First-principles data

* non-crystalline In-Zn oxide of metal composition In:Zn = 1:5, Zn atom (bonded to 4 O at 1.91 to 2.04 Å) (the lower in coupling of 2 such), pristine structure from quench run 4: LAK on r2SCAN geometries (remark: such values missed their lab check; a learned potential made the glass) ⁶⁷Zn quadrupole coupling C_Q (eQV_zz/h) 16.3 MHz